crystal & space group & method & remark & net spin moment [μ_B/atom] \\
\hline
ZrFeNi4 & F-43m & DFT-r2SCAN & - & 0.69 \\
InAlTeO6 & P2 & DFT-r2SCAN & - & 0.00 \\
K2AgPdBr6 & P21/c & r2SCAN+rVV10 & the magnetic order is undecided & 0.07 \\
SmRu3B2 & P6/mmm & DFT-PBE & 4f moments left out & 0.00 \\
sederholmite (nickel selenide) & - & DFT-PBE & - & 0.00 \\
FeCo2Ni2Al3 & Fmmm & DFT-r2SCAN & - & 0.76 \\
RbCoO2 & Ima2 & r2SCAN+rVV10 & - & 0.00 \\
Rb2MnSe2 & Ibam & DFT-HSE06 & - & 0.00 \\
Fe2Ga5 & I4/mmm & DFT-r2SCAN & - & 0.73 \\
CsGaGeTe4 & C2 & r2SCAN+rVV10 & - & 0.00 \\
tin & Cmce & DFT-r2SCAN & - & 0.00 \\
ternary skutterudite Co2Ge3Te3 & - & DFT-r2SCAN & - & 0.00 \\
TlSbTeSe & R3m & r2SCAN+rVV10 & - & 0.00 \\
Na2CO2I2 & C2/m & DFT-PBE & - & 0.00 \\
Hg2GeF6 & C2/m & r2SCAN+rVV10 & - & 0.00 \\
Sr2NbVO6 & I4/m & r2SCAN+U & - & 0.00 \\
CsAu3Te2 & P-3m1 & DFT-r2SCAN & - & 0.00 \\
Rb2CrBr4 & P21/c & r2SCAN+rVV10 & - & 0.00 \\
zirconium sesquioxide & P42/nmc & DFT-PBE & - & 0.00 \\
UOs2Ga2 & Fddd & DFT-PBE & - & 0.00 \\
BeGaAsTe & R3m & r2SCAN+rVV10 & - & 0.00 \\
CeAlSi2 & P-3m1 & DFT-r2SCAN & - & 0.25 \\
Ag2SiS3 & Cmc21 & r2SCANh & - & 0.00 \\
NiTcO3 & R32 & r2SCAN+U & - & 0.00 \\